Calculations on SnF4 adsorbate on the (101) surface of α-cristobalite SiO2 with a single silanol coverage of 4.9 per nm² (0.61 intact molecules per nm²) with r2SCAN+rVV10 yield an adsorbate charge state from Bader charge analysis (net charge, electron gain negative) of -0.15 e and a vacuum-level change caused by the adsorbate of 0.69 eV.

Calculations on atomic O adsorbed on Ru(0001), with a quarter layer of O in hcp hollows (2×2) (coverage of 0.99 × 10¹⁴ cm⁻²) with r2SCAN+rVV10 (remark: a bond of the surface opens) yield an adsorbate charge state from Bader charge analysis (net charge, electron gain negative) of -0.90 e, a work function shift upon adsorption of 0.19 eV and a magnitude of the net Hirshfeld spin moment on the adsorbate of 0.00 Bohr magnetons.

Calculations on Si(nPr)(OMe)3 adsorbed on bare RuO2(110) (0.85 intact molecules per nm²) with r2SCAN+rVV10 (remark: the slab's magnetism is unchecked; the slab's magnetism is probably much exaggerated) yield an adsorbate charge state from Bader charge analysis (net charge, electron gain negative) of 0.20 e, a work function shift upon adsorption of -1.17 eV and a magnitude of the net Hirshfeld spin moment on the adsorbate of 0.02 Bohr magnetons.

Calculations on tricarbonyl(2,3-dimethylbutadiene)ruthenium adsorbed on Mo(110), with half a layer of O in threefold hollows (2×1) (0.89 intact molecules per nm²) with r2SCAN+rVV10 (remark: at best metastable, as a reacted form is lower in r2SCAN+rVV10) yield an adsorbate charge state from Bader charge analysis (net charge, electron gain negative) of -1.27 e and a work function shift upon adsorption of -0.95 eV.

Calculations on O3 on clean amorphous InGaZnO4 (0.86 intact molecules per nm²) with r2SCAN+rVV10 (remark: the gap nearly closes, so it's sensitive to the cell and method; one small patch, and a learned potential made the glass) yield an adsorbate charge state from Bader charge analysis (net charge, electron gain negative) of -0.49 e, a vacuum-level change caused by the adsorbate of 0.03 eV and a magnitude of the net Hirshfeld spin moment on the adsorbate of 0.57 Bohr magnetons.

With r2SCAN+rVV10, we obtain for N2H4 adsorbed on the clean m-HfO2(-111) surface (0.76 intact molecules per nm²) an adsorbate charge state from Bader charge analysis (net charge, electron gain negative) of 0.09 e and a vacuum-level change caused by the adsorbate of -0.97 eV.

With rev-vdW-DF2, we obtain for surface-bound Nb(N(CH3)2) on NbSi2 (10-12), Si-terminated a sum of net atomic Bader charges over the adsorbate of 0.75 e, an adsorption-induced work function shift Δφ for a surface area of 1.53 nm² per adsorbate of -0.71 eV and a maximum harmonic vibrational wavenumber of the adsorbate of 3013 cm⁻¹.

Calculations on Rh(CO)2 on O-precovered Rh(111) (9.9 O/nm²) (cell cross-section 1.01 nm^2) with rev-vdW-DF2 (remark: the search may have missed a lower arrangement of the layer) yield a sum of net atomic Bader charges over the adsorbate of 0.67 e, an adsorbate-induced work function change of -0.69 eV and a maximum harmonic vibrational wavenumber of the adsorbate of 2079 cm⁻¹.

Calculations on AlCl3 adsorbate on a clean CoSi2(111) substrate ending in a Si/Co/Si trilayer (0.91 intact molecules per nm²) with r2SCAN+rVV10 yield an adsorbate charge state from Bader charge analysis (net charge, electron gain negative) of -0.07 e and a work function shift upon adsorption of 0.08 eV.

Calculations on HCl on I-precovered Ir(111) (5.8 I/nm²) (cell cross-section 1.03 nm^2) with rev-vdW-DF2 yield a sum of net atomic Bader charges over the adsorbate of -0.12 e, an adsorbate-induced work function change of 0.23 eV and a maximum harmonic vibrational wavenumber of the adsorbate of 1964 cm⁻¹.

With r2SCAN+rVV10, we obtain for SiH3(NiPr2) adsorbed on a bare TiN(100) slab (0.86 intact molecules per nm²) an adsorbate charge state from Bader charge analysis (net charge, electron gain negative) of 0.08 e and a work function shift upon adsorption of -0.12 eV.

Calculations on SiH3 adsorbed on δ-Ni2Si(100) (b < a < c setting) with Ni termination with rev-vdW-DF2 yield a sum of net atomic Bader charges over the adsorbate of 0.13 e, an adsorption-induced work function shift Δφ for a surface area of 1.05 nm² per adsorbate of -0.06 eV and a maximum harmonic vibrational wavenumber of the adsorbate of 2159 cm⁻¹.

Calculations on RuCp2 adsorbed on fluorinated monoclinic ZrO2(-111), with 18.0 F per nm² (0.75 intact molecules per nm²) with r2SCAN+rVV10 (remark: the surface is metastable, as it has a lower form; a bond of the surface opens) yield an adsorbate charge state from Bader charge analysis (net charge, electron gain negative) of 0.38 e and a vacuum-level change caused by the adsorbate of -2.42 eV.

Calculations on Co(0001) with adsorbed Si2Cl6 and no other surface species or termination layer (1.19 intact molecules per nm²) with r2SCAN+rVV10 (remark: at best metastable, as a reacted form is lower in r2SCAN+rVV10) yield an adsorbate charge state from Bader charge analysis (net charge, electron gain negative) of -0.08 e, a work function shift upon adsorption of -0.66 eV and a magnitude of the net Hirshfeld spin moment on the adsorbate of 0.06 Bohr magnetons.

With r2SCAN+rVV10, we obtain for Zr(NMe2)4 adsorbed on a free monolayer of MoS2 (0.72 intact molecules per nm²) an adsorbate charge state from Bader charge analysis (net charge, electron gain negative) of 0.12 e and a vacuum-level change caused by the adsorbate of -0.34 eV.

With r2SCAN+rVV10, we obtain for SiH4 adsorbed on bare β-Si3N4(0001) (coverage 0.67 per nm², intact) (remark: the surface is metastable, as it has a lower form; at best metastable, as a reacted form is lower in r2SCAN+rVV10) an adsorbate charge state from Bader charge analysis (net charge, electron gain negative) of -0.01 e and a vacuum-level change caused by the adsorbate of -0.35 eV.

Calculations on SiHCl3 adsorbed on clean cubic TaN(100) (distorted) (0.65 intact molecules per nm²) with r2SCAN+rVV10 (remark: partly dissociated, with a bond stretched by over 18%; the thin slab distorts; the surface is metastable, as it has a lower form; at best metastable, as a reacted form is lower in r2SCAN+rVV10) yield an adsorbate charge state from Bader charge analysis (net charge, electron gain negative) of -1.21 e and a work function shift upon adsorption of 0.58 eV.

Calculations on N2O/hydroxylated α-Al2O3(0001), bridging OH density 15.3 nm⁻² (0.73 intact molecules per nm²) with r2SCAN+rVV10 yield an adsorbate charge state from Bader charge analysis (net charge, electron gain negative) of -0.01 e and a vacuum-level change caused by the adsorbate of 0.00 eV.

With r2SCAN+rVV10, we obtain for pyridine adsorbed on Si(111), with one Cl on each top Si atom (0.87 intact molecules per nm²) an adsorbate charge state from Bader charge analysis (net charge, electron gain negative) of 0.02 e and a vacuum-level change caused by the adsorbate of -0.04 eV.

With rev-vdW-DF2, we obtain for surface-bound SiHCl2 on IrSi (011) in the b < a < c axis setting, Si-terminated (remark: some starts fell apart, so it may be short-lived) a sum of net atomic Bader charges over the adsorbate of 0.33 e, an adsorption-induced work function shift Δφ for a surface area of 1.57 nm² per adsorbate of -0.04 eV and a maximum harmonic vibrational wavenumber of the adsorbate of 1524 cm⁻¹.

With r2SCAN+rVV10, we obtain for SiMe3(OMe) adsorbed on bare NiSi(010), in the setting Pnma, whose b is the shortest axis (coverage 0.89 per nm², intact) (remark: the thin slab distorts; the surface is metastable, as it has a lower form) an adsorbate charge state from Bader charge analysis (net charge, electron gain negative) of -0.12 e and a work function shift upon adsorption of -1.43 eV.

With r2SCAN+rVV10, we obtain for InMe3 adsorbed on a free monolayer of WS2 (0.72 intact molecules per nm²) an adsorbate charge state from Bader charge analysis (net charge, electron gain negative) of -0.02 e and a vacuum-level change caused by the adsorbate of 0.14 eV.

Calculations on CO on clean β-Mo2N(001) (0.69 intact molecules per nm²) with r2SCAN+rVV10 (remark: the surface is metastable, as it has a lower form) yield an adsorbate charge state from Bader charge analysis (net charge, electron gain negative) of -1.15 e and a work function shift upon adsorption of 0.24 eV.

Calculations on adsorbed SiCl on Cu(111) with rev-vdW-DF2 yield a sum of net atomic Bader charges over the adsorbate of 0.23 e, an adsorption-induced work function shift Δφ for a surface area of 0.9 nm² per adsorbate of 0.05 eV and a maximum harmonic vibrational wavenumber of the adsorbate of 570 cm⁻¹.

Calculations on H2O adsorbed on a bare In0.5Ga0.5As(110) slab (0.69 intact molecules per nm²) with r2SCAN+rVV10 (remark: the alloy is an ordered stand-in) yield an adsorbate charge state from Bader charge analysis (net charge, electron gain negative) of 0.00 e and a vacuum-level change caused by the adsorbate of -0.10 eV.

Calculations on SiHCl2 adsorbed on Si-terminated tetragonal MoSi2(112) precovered with 4.0 N(CH3)2 per nm² (cell cross-section 1.24 nm^2) with rev-vdW-DF2 yield a sum of net atomic Bader charges over the adsorbate of -0.32 e, an adsorbate-induced work function change of 0.36 eV and a maximum harmonic vibrational wavenumber of the adsorbate of 2203 cm⁻¹.

Calculations on Al(CH3) on the Al/Ni-terminated (110) surface of NiAl at an initial CH coverage of 6.4 nm⁻² (cell cross-section 0.94 nm^2) with rev-vdW-DF2 (remark: the layer has a lower arrangement that the search missed) yield a sum of net atomic Bader charges over the adsorbate of 1.42 e, an adsorbate-induced work function change of -0.19 eV and a maximum harmonic vibrational wavenumber of the adsorbate of 3015 cm⁻¹.

Calculations on pyrrole adsorbed on bare α-MoO3(010) (0.77 intact molecules per nm²) with r2SCAN+rVV10 (remark: the gap nearly closes, so it's sensitive to the cell and method) yield an adsorbate charge state from Bader charge analysis (net charge, electron gain negative) of 0.34 e, a vacuum-level change caused by the adsorbate of -0.79 eV and a magnitude of the net Hirshfeld spin moment on the adsorbate of 0.32 Bohr magnetons.

With r2SCAN+rVV10, we obtain for AlCl3 on GaN(10-10) with full NH2 coverage of the top Ga atoms and full H coverage of the top N atoms (one per atom) (1.01 intact molecules per nm²) an adsorbate charge state from Bader charge analysis (net charge, electron gain negative) of 0.03 e and a vacuum-level change caused by the adsorbate of 1.92 eV.

With r2SCAN+rVV10, we obtain for HfCp(NMe2)3 adsorbed on bare Ti(0001) (0.84 intact molecules per nm²) (remark: the slab's magnetism is unchecked; the slab's magnetism is probably much exaggerated; at best metastable, as a reacted form is lower in r2SCAN+rVV10; some Bader basins are ill defined) an adsorbate charge state from Bader charge analysis (net charge, electron gain negative) of -2.17 e.

Calculations on atomic Ti adsorbed on Si-terminated C49-TiSi2(021) (axes a < c < b) with rev-vdW-DF2 yield a sum of net atomic Bader charges over the adsorbate of 0.95 e, an adsorption-induced work function shift Δφ for a surface area of 1.36 nm² per adsorbate of -0.40 eV and a maximum harmonic vibrational wavenumber of the adsorbate of 237 cm⁻¹.